DFT results

With DFT (r2SCAN), we obtain for Ca2Au9Zn2Sn (C222) an E_form of -0.4 eV atom⁻¹.